{"formula": "PdTl6", "sg": "P4/mmm", "xc": "hybrid DFT (HSE06)", "lowest zone-centre optic mode frequency (negative when imaginary) [cm^-1]": 25.37}
{"formula": "Hf2Si2CGe3", "sg": "Cmm2, #35", "xc": "SOGGA", "cell volume per atom [Å^3/atom]": 18}
{"formula": "K2SiAsP", "sg": "Ima2, #46", "case": "[001] axis strained uniaxially by -2.4%", "xc": "DFT (PBEsol)", "cell volume per atom [Å^3/atom]": 28}
{"formula": "Sr6AsP2At3", "sg": "C2/m, #12", "case": "[100] axis strained uniaxially by +1%", "xc": "hybrid DFT (HSE06)", "computed band gap [eV]": 2.2}
{"formula": "ordered Mg0.125Hg0.875Te", "sg": "I-42m, #121", "xc": "DFT (PBEsol)", "cell volume per atom [Å^3/atom]": 34}
{"formula": "Ba3SrMg4", "sg": "P4/mmm", "xc": "DFT (PBEsol)", "enthalpy of formation [eV atom⁻¹]": -0.1}
{"formula": "NiTeMoO6", "sg": "P21212, #18", "xc": "evGW@r²SCAN", "remark": "not the ground state", "computed band gap [eV]": 5.0}
{"formula": "C18H12As4", "sg": "P-1", "xc": "optB88-vdW", "remark": "doubtful: it includes the strain energy of another functional's geometry", "enthalpy of formation [eV atom⁻¹]": 0.2}
{"formula": "PuPt", "sg": "R-3m", "xc": "MACE-MPA-0 (machine-learned potential)", "remark": "not the ground state", "Voigt–Reuss–Hill shear modulus [GPa]": 35.07, "Young's modulus (Voigt–Reuss–Hill average) [GPa]": 95.44, "energy relative to the Cmcm phase [meV/atom]": 476.7, "ν_H": 0.361, "longitudinal sound speed in the polycrystalline material [km/s]": 2.916, "transverse elastic wave velocity in the polycrystal [km/s]": 1.361}
{"formula": "Pb2HgSSe2", "sg": "Cmc21, #36", "xc": "MACE-MPA-0 (machine-learned potential)", "bulk modulus K [GPa]": 21}
{"formula": "RuMoS4Cl", "sg": "P4/nmm, #129", "xc": "rVV10", "cell volume per atom [Å^3/atom]": 24}
{"formula": "FeCo2Sn", "sg": "P4/mmm, #123", "xc": "DFT (r2SCAN)", "enthalpy of formation [eV atom⁻¹]": 0.0}
{"formula": "Sc2S3", "sg": "Fddd, #70", "case": "+1.2% equibiaxial strain in (001)", "xc": "r²SCAN+D3(BJ)", "directionally averaged hole effective mass (harmonic mean) [mₑ]": 0.444, "strain energy per atom [meV/atom]": 2.506, "mean biaxial stress (tension positive) [GPa]": 1.571}
{"formula": "Mg6MnAs2", "sg": "P-62m, #189", "case": "[0001] axis strained uniaxially by +1.5%", "xc": "TM", "magnetic moment [μB per atom]": 0.4}
{"formula": "Nb3MnSi2Sn2", "sg": "P-6m2", "xc": "DFT (PBEsol)", "remark": "without LO-TO splitting", "highest-frequency Γ mode without LO–TO splitting [cm^-1]": 436}
{"formula": "Ti4NiAg", "sg": "P4/mmm", "case": "-1% biaxial strain in the (110) plane", "xc": "DFT (r2SCAN)", "strain perpendicular to the (110) plane [%]": 1.200}